First-principles data

La on CdS(000-1)
functional: r2SCAN with HSE06 band edges
remark: this method failed a lab check: a barrier's change between two contacts on one III–V crystal; this method failed a lab check: a barrier's change between two nitrides or other such compounds on Si or Ge
n-type barrier height: -0.421 eV
p-type barrier height: 2.58 eV

cubic AuZn (110)/monoclinic As2Se3 (010) interface
functional: r2SCAN+rVV10 with HSE06 band edges
remark: this method failed a lab check: a barrier's change between two metals on one substrate
n-type barrier height: 1.06 eV
p-type barrier height: 0.901 eV

ZrN (100)/1L MoS2 junction
functional: r2SCAN+rVV10 with HSE06 band edges
remark: this method failed a lab check: a barrier's change between two contacts, against spectra
n-type barrier height: 0.224 eV
p-type barrier height: 1.85 eV

YAs on GaAs(001)
functional: r2SCAN with HSE06 band edges
remark: this method failed a lab check: a barrier's change between two contacts on one III–V crystal; this method failed a lab check: a barrier's change between two nitrides or other such compounds on Si or Ge
n-type barrier height: 1.10 eV
p-type barrier height: 0.123 eV

cubic CoGa (110)/zinc-blende BeTe (110) interface
functional: r2SCAN+rVV10 with HSE06 band edges
remark: this method failed a lab check: a barrier's change between two metals on one substrate
n-type barrier height: 1.04 eV
p-type barrier height: 1.35 eV

Y3Si5–InP (110) interface
functional: r2SCAN with HSE06 band edges
remark: this method failed a lab check: a barrier's change between two contacts on one III–V crystal; this method failed a lab check: a barrier's change between two nitrides or other such compounds on Si or Ge
n-type barrier height: -0.0743 eV
p-type barrier height: 1.41 eV

fcc Pt (111)/trigonal BaMg2P2 (0001) interface
functional: r2SCAN+rVV10 with HSE06 band edges
remark: this method failed a lab check: a barrier's change between two metals on one substrate
n-type barrier height: 0.360 eV
p-type barrier height: 1.40 eV

hexagonal Ta4AlC3 (0001)/rhombohedral Ga2O3 (01-12) interface, lattice match 2
functional: r2SCAN+rVV10 with HSE06 band edges
remark: this method failed a lab check: a barrier's change between two metals on one substrate
n-type barrier height: 0.546 eV
p-type barrier height: 4.09 eV